{"compound": "a-In-Zn-O (cation ratio In:Zn = 5:1)", "system": "In atom (bonded to 6 O; 2.65 Å from the defect) (the lower in coupling of 2 such) at interstitial H (charge -1; as a hydroxyl; nearest metals Zn at 2.4 Å, In at 2.6 Å, In at 2.6 Å, In at 2.7 Å and In at 2.9 Å)", "method": "r²SCAN", "remark": "such values missed their lab check, which had only other elements; a learned potential made the glass; metals trap two of the electrons, and in HSE06 such forms are almost never as stable as charge +1; includes a lasting rearrangement of the glass", "quadrupole coupling constant C_Q of ¹¹⁵In [MHz]": -210, "EFG asymmetry parameter η": 0.89}
{"compound": "HfO2:(Al,Mo) in the polar Pca2₁ phase, on 12.5% and 6.25% of cation sites respectively", "system": "zero stress, single Hf26Al4Mo2O64 SQS, homogeneous polarization switching via the tetragonal phase", "method": "LDA", "remark": "the same calculation in r2SCAN+rVV10 missed its lab check; the tetragonal structure is distorted; real films switch at far lower fields", "intrinsic E_c from the steepest slope of the path (forward) [MV/cm]": 12.0, "intrinsic E_c from the steepest slope of the path (backward) [MV/cm]": 17.7}
{"compound": "H-covered Si(001)-2×1", "system": "reaction SiCl4(g) + H* → SiCl3* + HCl(g) (exchange with a surface group; the two bonds swap partners) at a surface Si atom, 2.36 nm² cell", "method": "rev-vdW-DF2//r²SCAN+rVV10", "remark": "not checked against measurements", "adsorption energy of the reactant before it reacts (negative values mean binding) [eV]": -0.30, "ΔE_rxn from the separated reactants to the separated products [eV]": 0.35, "reaction energy from separated reactants to adsorbed products, before desorption [eV]": 0.18, "desorption energy of the gas-phase product [eV]": 0.18}
{"compound": "baddeleyite-type HfO2", "system": "complex formed by an Y dopant on a Hf site and the Cu interstitial, charge -1, spin 1/2, about C1 symmetry, nucleus: Y with 7 O at 2.17 to 2.33 Å, part of the defect, 3.39 Å from the atom with the most spin", "method": "PBEsol on HSE06 geometries", "remark": "hardly checked against measurements for such a metal; this charge is never the stable one; the isotropic part lacks core polarization", "isotropic part of the ⁸⁹Y hyperfine tensor [MHz]": -0.13, "A_dip(⁸⁹Y) (A∥ = A_iso + 2A_dip) [MHz]": -0.08}
{"compound": "fluorite CaF2", "system": "H interstitial, +1 charge state, mmm symmetry", "method": "r²SCAN", "⟨d(H–F)⟩ over 2 F neighbors of the defect H [Å]": 1.125, "H···F distance from the defect H atom to the nearest acceptor it points toward [Å]": 1.126, "total spin magnetic moment [μB]": 0}
{"compound": "Ge dangling bond (backed by two Ge and one Si) with N in place of the Ge near the interface of SiO2 on relaxed Si0.25Ge0.75(001)", "system": "z = 0.5 Å into Si0.25Ge0.75, with z = 0 at interface 2", "method": "HSE", "remark": "one site in one model", "total spin magnetization in charge state -1 [μB]": 1, "distance from the N atom to its nearest bonded neighbor, Si, in the -1 charge state [Å]": 1.728, "IAO atomic charge of N for the defect in charge state -1 [e]": -0.95, "largest Hirshfeld atomic magnetic moment, on Ge, in charge state -1 [μB]": 0.13}
{"compound": "α-quartz SiO2", "system": "complex formed by a Hf dopant on a Si site and the Li interstitial, charge 0, spin 1/2, about C2 symmetry, nucleus: O with 1 Si at 1.60 Å and 1 Hf at 1.94 Å, 1.94 Å from the atom with the most spin, mean of 2 alike", "method": "r²SCAN on HSE06 geometries", "remark": "this charge is never the stable one", "C_Q(¹⁷O) [MHz]": -2.46, "Voronoi atomic spin population ρ [electrons]": 0.041}
{"compound": "[Sc(C2O4)2(H2O)3]⁻(aq)", "system": "pentagonal bipyramidal, singlet, ligand bound by 4 carboxyl O; ligand, in any protonation state: oxalate", "method": "B3LYP-D4/C-PCM with no outer waters", "highest normal-mode frequency (harmonic) [1/cm]": 3843}
{"compound": "one adsorbed Ni atom on an Zr(0001) substrate", "method": "transition-state theory on RPBE with PBEsol's prefactor", "remark": "the same calculation in r2SCAN+rVV10 missed its lab check on barriers; the adatom is metastable, as it's lower once it enters or rearranges the surface; the program warned about an electronic state; the slab's magnetism may be an artefact", "Γ_hop per path in the easiest direction at 25 °C [s⁻¹]": 1.9e+09, "Γ_hop per path in the easiest direction at 100 °C [s⁻¹]": 8.6e+09, "Γ_hop per path in the easiest direction at 250 °C [s⁻¹]": 4.9e+10, "Γ_hop per path in the easiest direction at 400 °C [s⁻¹]": 1.3e+11}
{"compound": "α-phase Ga2O3 (space group R-3c) with 3.12% of the Ga atoms replaced by Sn (1.3×10²¹ cm⁻³)", "system": "non-SOC calculation, ordered array of neutral impurities, host at its undoped r2SCAN lattice constants", "method": "TASK on r²SCAN geometries", "remark": "not checked against measurements", "shift of the valence band maximum on doping, referenced to the host atomic cores [eV]": -0.053, "band-unfolding weight of the VBM state [%]": 98, "percentage contribution of tin to the valence band maximum (VBM) [%]": 0.1, "conduction-band shift ΔE_c relative to the undoped crystal, aligned at the host cores [eV]": -0.165, "CBM spectral weight [%]": 98, "Sn character at the bottom of the conduction band [%]": 4.7}
{"compound": "surface reaction Ni(CH2CHCH2)2(ads) → Ni(CH2CHCH2)(CH2CHCH)(ads) + H(ads) on Al/Ni-terminated NiAl(110) initially covered with CH2CHCH2 at 2.1 per nm²", "system": "surface cell area 0.94 nm²", "method": "RPBE//rev-vdW-DF2", "remark": "it binds differently on the clean surface", "TS energy shift, covered minus clean surface, gas-referenced [eV]": 0.29}
{"compound": "Ir(hfac)(CO)2* → Ir(hfac)(CO)* + CO* on Ir(211) at 5.5 H per nm² precoverage", "system": "1.82 nm² cell, hfac: hexafluoroacetylacetonate", "method": "harmonic transition-state theory on r²SCAN+rVV10//rev-vdW-DF2", "remark": "the same calculation in rev-vdW-DF2 missed its lab check on clean surfaces' barriers; may be too fast, as any rise to the separated fragments isn't counted", "base-10 logarithm of the forward reaction rate constant in s⁻¹ at 200 °C": 12.4, "base-10 logarithm of the forward reaction rate constant in s⁻¹ at 300 °C": 12.5, "base-10 logarithm of the forward reaction rate constant in s⁻¹ at 400 °C": 12.5, "log10 of the reactive sticking coefficient at 300 °C, neglecting site blocking by the layer": 0.0}